compound & space group & case & theory & remark & result \\
\hline
CaSeO4 (calcium selenate) & I4_1/a, #88 & neutral vacancy on the Se sublattice (V_{Se}), 24-atom cell & MS2 & - & net spin moment of the cell 2 μB; largest spin moment on one atom 0.495 μB \\
In6AlAs2Sb5 & Cm, #8 & neutral vacancy on the In sublattice (V_{In}) (site 4 of 6), 42-atom cell & r2SCAN+D4 & doubtful: the moment doesn't fit the electron count, so bands are partly filled on this k-mesh & net spin moment of the cell 1.115 μB; largest spin moment on one atom 0.318 μB \\
ZnTiNb2O8 & P2, #3 & In at the Zn position (In_{Zn}), 1 in 4 & mBEEF & - & net spin moment of the cell 1 μB; largest spin moment on one atom 0.163 μB \\
InAlB2N4 & Pmm2, #25 & neutral vacancy on the Al sublattice (V_{Al}), 32-atom cell & WC & - & net spin moment of the cell 1 μB; largest spin moment on one atom 0.380 μB \\
HgGaAlTe4 & I-4, #82 & Ge at the Al position (Ge_{Al}), 1 in 5 & TASK & - & net spin moment of the cell 0.993 μB; largest spin moment on one atom 0.136 μB \\
InN (indium nitride) & - & Mn at the In position (Mn_{In}), 1 in 18 & r2SCAN+rVV10 & - & net spin moment of the cell 3.926 μB; largest spin moment on one atom 3.409 μB \\
LaNbO4 (lanthanum niobate) & P2/c, #13 & neutral Cu in an interstitial position (Cu_{i}), 24-atom cell & DFT-r2SCAN & doubtful: the run may have ended in a false, metastable or unconverged electronic or spin state & net spin moment of the cell 0.052 μB; largest spin moment on one atom 0.019 μB \\
YCoSi & P4/nmm, #129 & neutral antisite Si on the Co sublattice (Si_{Co}), 24-atom cell & DFT-PBEsol & doubtful & net spin moment of the cell 2.208 μB \\
chalcopyrite cadmium tin arsenide & - & Ru at the Cd position (Ru_{Cd}), 1 in 8 & MS-PBEl & doubtful & net spin moment of the cell 0.247 μB; largest spin moment on one atom 0.103 μB \\
Al3NP2 & Imm2, #44 & Ge at the N position (Ge_{N}), 1 in 9 & r2SCAN+D3(BJ) & - & net spin moment of the cell 0.926 μB; largest spin moment on one atom 0.212 μB \\
Ga3Al4As7 & Imm2 & neutral Al vacancy (site 2 of 2), 28-atom cell & LAK & doubtful: the moment doesn't fit the electron count, so bands are partly filled on this k-mesh & net spin moment of the cell 1.222 μB; largest spin moment on one atom 0.240 μB \\
L10 NiFe & P4/mmm, #123 & Nb at the Ni position (Nb_{Ni}), 1 in 16 & DFT-PBEsol & doubtful & net spin moment of the cell 47.58 μB \\
ZnIn2S2Se2 & P1, #1 & Cu at the Zn position (Cu_{Zn}), 1 in 5 & DFT (LDA) & - & net spin moment of the cell 0.989 μB; largest spin moment on one atom 0.248 μB \\
Ga2Al3PAs4 & Imm2, #44 & neutral antisite Al on the As sublattice (Al_{As}) (site 2 of 4), 30-atom cell & DFT-r2SCAN & doubtful: the moment doesn't fit the electron count, so bands are partly filled on this k-mesh & net spin moment of the cell 0.931 μB; largest spin moment on one atom 0.136 μB \\
BaAu2SiSe4 & I222, #23 & neutral antisite Si on the Au sublattice (Si_{Au}), 32-atom cell & TASK & - & net spin moment of the cell 0.994 μB; largest spin moment on one atom 0.165 μB \\
CdSnSiO5 & C2/c, #15 & neutral vacancy on the Si sublattice (V_{Si}), 48-atom cell & TASK & - & net spin moment of the cell 2 μB; largest spin moment on one atom 0.425 μB \\
Al2BAs3 & Imm2, #44 & Se at the As position (Se_{As}) (next to 2 Al and 2 B), 1 in 27 & DFT-r2SCAN & - & net spin moment of the cell 1 μB; largest spin moment on one atom 0.334 μB \\
Al2O3 (aluminum oxide) & Cm, #8 & neutral vacancy on the Al sublattice (V_{Al}), 30-atom cell & PBEsol+SOC & - & net spin moment of the cell 2.999 μB; largest spin moment on one atom 0.807 μB; largest orbital moment on one atom, in size 0.005 μB \\
K2PdO2 & Cmc2_1, #36 & Sr at the K position (Sr_{K}) (18-fold site), 1 in 12 & DFT-PBEsol & - & net spin moment of the cell 1 μB; largest spin moment on one atom 0.210 μB \\
ordered Mg0.75Zn0.25O & P-43m, #215 & N at the O position (N_{O}), 1 in 16 & r2SCAN+D3(BJ) & - & net spin moment of the cell 1 μB; largest spin moment on one atom 0.526 μB \\
chalcopyrite-type zinc tin antimonide & - & Mn at the Sn position (Mn_{Sn}), 10% Mn & DFT (LDA) & doubtful: the moment doesn't fit the electron count, so bands are partly filled on this k-mesh & net spin moment of the cell 3.886 μB; largest spin moment on one atom 4.110 μB \\
zincblende boron arsenide & - & Co at the B position (Co_{B}), 1 in 27 & DFT-PBEsol & doubtful: the moment doesn't fit the electron count, so bands are partly filled on this k-mesh & net spin moment of the cell 0.815 μB; largest spin moment on one atom 0.499 μB \\
InGaSSe & C2/m, #12 & P at the S position (P_{S}), 1 in 6 & rVV10 & doubtful & net spin moment of the cell 0.333 μB; largest spin moment on one atom 0.107 μB \\
AgNCO & R-3, #148 & Fe at the Ag position (Fe_{Ag}), 1 in 6 & SCAN+rVV10 & - & net spin moment of the cell 3 μB; largest spin moment on one atom 2.913 μB \\
BiCrF6 & R-3, #148 & neutral Li in an interstitial position (Li_{i}), 32-atom cell & AM05 & - & net spin moment of the cell 13 μB; largest spin moment on one atom 2.517 μB \\
Cd4Zn4Se7Te & P3m1, #156 & Sb at the Se position (Sb_{Se}) (site 7 of 7), 4.76% Sb & HSE12 & doubtful & net spin moment of the cell 0.990 μB \\
Cs2Bi2O5 & P1, #1 & N at the O position (N_{O}) (site 5 of 5), 20% N & DFT-PBEsol & doubtful & net spin moment of the cell 0.242 μB; largest spin moment on one atom 0.093 μB \\
LiMnPO4 & Cmcm & neutral O vacancy (3-fold site), 28-atom cell & DFT-r2SCAN & not the ground state & net spin moment of the cell 20 μB; largest spin moment on one atom 4.402 μB \\
In3Al4N7 & Imm2, #44 & neutral vacancy on the N sublattice (V_{N}) (next to 3 Al and 1 In), 28-atom cell & DSH & doubtful & net spin moment of the cell 0.500 μB; largest spin moment on one atom 0.024 μB \\
Cd6HgSeTe6 & R3m, #160 & Sb at the Te position (Sb_{Te}) (site 4 of 6), 1 in 18 & Hartree-Fock & doubtful: a missing or small moment may come from starting with too little spin, or none & net spin moment of the cell 0.000 μB; largest spin moment on one atom 0.000 μB \\
CsRbCdHgSb2 & P3m1 & neutral Rb vacancy, 24-atom cell & DFT-PBEsol & doubtful & net spin moment of the cell 0.290 μB; largest spin moment on one atom 0.027 μB \\
Ca2Ga2O5 & Ima2, #46 & Cu at the Ca position (Cu_{Ca}), 1 in 8 & DFT-PBEsol & - & net spin moment of the cell 1 μB; largest spin moment on one atom 0.582 μB \\